Simulation summary

[r²SCAN] Mg1 Pt6 Rh1 (space group #123): second-order elastic constant C11 = 371 GPa, second-order elastic constant C12 = 140 GPa, second-order elastic constant C13 = 183 GPa, second-order elastic constant C33 = 315 GPa, second-order elastic constant C44 = 100 GPa, second-order elastic constant C66 = 62.3 GPa
[r²SCAN] Cs2 Cu1 F4 (space group #64): electron DOS effective mass = 18 m_0, effective density of states in the conduction band at room temperature = 2e+21 cm^-3, ΔE to next CB (same spin) = 0.00 eV, energy offset to the CBM of the other spin channel = 2.70 eV, effective hole mass = 8.0 m_0, mh* (DOS) = 10 m_0
[r2SCAN+rVV10] Ba2 Ir1 N1 Pd1 (space group #123): mean ε2 over 800–2500 nm (interband only, no Drude term) = 11
[r2SCAN shifted to the HSE06 gap] F1 Nb2 O7 Ta1 (space group #65): refractive index n along [100] at λ = 589 nm = 2.20, RI at 589 nm (along b) = 2.17, index of refraction along c at a wavelength of 589 nm = 2.69
[HSE] RaLa2PdO5 (space group P4/mbm): computed direct gap Eg^dir = 4.24 eV, computed SOC-corrected band gap = 4.18 eV, computed min. direct gap (incl. SOC) = 4.22 eV
[r²SCAN] Ca1 Ga1 In2 Pd4 (space group #166): ωp = 5.83 eV, root-mean-square Fermi velocity = 8.47 ×10⁵ m/s, product of electrical resistivity ρ and carrier mean free path λ = 13.1 ×10⁻¹⁶ Ω m², minimum unscreened plasma frequency = 4.63 eV, highest plasma frequency ωp in any direction = 6.34 eV, electrical resistivity times electron mean free path (ρ·λ) for transport along the best axis = 11.2 ×10⁻¹⁶ Ω m²
[r2SCAN+rVV10] As2 Ba1 Bi1 Na3 Sr2 (space group #38): electron DOS effective mass = 0.17 m_0, effective density of states in the conduction band at room temperature = 1.8e+18 cm^-3, gap to the next-higher conduction band = 0.19 eV, effective hole mass = 0.54 m_0, mh* (DOS) = 0.90 m_0, effective density of states at the valence band edge at room temperature = 2.1e+19 cm^-3
[r²SCAN] Ca2 Cd1 Pt2 (space group #71): shortest Pt–Pt bond length = 2.65 angstrom, nearest-neighbour bond length d(Pt–Cd) = 2.75 angstrom, nearest-neighbour bond length d(Ca–Pt) = 3.01 angstrom
[r²SCAN] Ba2 Cl1 F7 Zn2 (space group #11): avg. Bader charge (Ba) = 1.73 e, avg. Bader charge (Zn) = 1.47 e, avg. Bader charge (Cl) = -0.74 e, avg. Bader charge (F) = -0.81 e
[r2SCAN+rVV10] C₆H₄MoN₆O₈Zn₂ (space group #121): VB1–VB2 splitting = 0.00 eV
[r²SCAN] Si7 Zr10 (space group #162): nearest-neighbour bond length d(Zr–Si) = 2.59 angstrom, shortest Zr–Zr bond length = 2.83 angstrom
[r²SCAN] C1 Co2 Sc1 Si1 (space group #63): second-order elastic constant C11 = 290 GPa, second-order elastic constant C12 = 155 GPa, second-order elastic constant C13 = 121 GPa, second-order elastic constant C22 = 345 GPa, second-order elastic constant C23 = 102 GPa, second-order elastic constant C33 = 376 GPa
[r²SCAN] Ag2 Al1 Au1 (space group #139): optical reflectivity R at 450 nm = 74 %, optical reflectivity R at 550 nm = 71 %, optical reflectivity R at 633 nm = 73 %, optical reflectivity R at 650 nm = 74 %
[r2SCAN+U] Ba2 Bi1 Co1 O6 (space group #139): normalized volume derivative of the magnetic moment, (V/M)(dM/dV) = 0.24, bulk modulus = 116 GPa
[r2SCAN+rVV10] C₁₂H₁₀N₁₀Zn (space group #2): average volume per atom = 10.2 A^3/atom
[r2SCAN+rVV10] I1 Mg1 S2 Sb1 (space group #12): nearest-neighbour bond length d(Sb–S) = 2.46 angstrom, nearest-neighbour bond length d(Mg–S) = 2.58 angstrom, nearest-neighbour bond length d(Mg–I) = 2.80 angstrom